{"compound": "zinc-blende BP", "system": "Si interstitial (Siᵢ), charge state q = 0", "method": "HSE", "remark": "from a small supercell, whose images affect the defect strongly", "distance between Si and its nearest B neighbour [Å]": 1.88, "spring constant for stretching between silicon and the closest boron atom [eV/Å²]": 16.6, "distance between Si and its nearest P neighbour [Å]": 2.06, "spring constant for stretching between silicon and the closest phosphorus atom [eV/Å²]": 18.8, "2nd to 3rd shortest Si–B interatomic distance [Å]": 2.20, "bond-stretching force constant between silicon and each of its 2nd to 3rd closest boron atoms [eV/Å²]": 4.0}